{"compound": "Hf(CpH)CpCl adsorbed on Hf/N-terminated HfN(100)", "method": "rev-vdW-DF2", "longest carbon-carbon bond length in the adsorbate [Å]": 1.55, "Hf-Cl bond length of the adsorbed species [Å]": 2.56}